Computed values

compound & system & theory & remark & absolute value of C_Q(¹⁷O), averaged over the 3 sites with 2 In + 2 Ga coordination [MHz] & absolute value of C_Q(¹⁷O), averaged over the 5 sites with 1 In + 2 Ga coordination [MHz] & mean abs(C_Q) of ¹⁷O over 4 sites coordinated by 1 In, 1 Ga and 1 Zn [MHz] \\
\hline
amorphous In-Ga-Zn oxide (In:Ga:Zn = 2:3:1) & O atom (of those within 4 Å) whose 1s level changes most at an O vacancy holding one H (charge +1) & HSE06 on r2SCAN geometries & such values missed their lab check; a learned potential made the glass; some sites include a lasting rearrangement of the glass & 2.77 & 5.89 & 5.02 \\